Computed values

[hybrid DFT (HSE06)] monoclinic ZrO2, Ga on the Zr site adjacent to an O vacancy (GaZr–VO), charge 0, spin 1/2, on the O site with 3 Zr at a mean 2.09 Å, about C1 symmetry, nucleus: Zr with 7 O at 2.06 to 2.29 Å, 3.4 Å from the atom with the most spin (remark: not checked against measurements; this charge is never the stable one): ⁹¹Zr quadrupole coupling constant CQ = -28.0 MHz, quadrupole asymmetry parameter = 0.31